Calculated properties

cubic Rb$_2$FeCl$_6$ [Fm$\bar{3}$m, #225] by r2SCAN+U+rVV10 → magnetic moment 0.44 μ_B/atom
monoclinic V$_2$P$_2$O$_7$ [C2/m, #12] by r2SCAN meta-GGA → cell volume per atom 11.1 Å³/atom
cubic Mn$_3$SnB [Pm$\bar{3}$m, #221] by r2SCAN meta-GGA → E$_{form}$ -0.12 eV per atom
monoclinic SeS$_2$ [C2, #5] by r2SCAN+rVV10 → first-step gravimetric O$_2$ capacity 44.7 %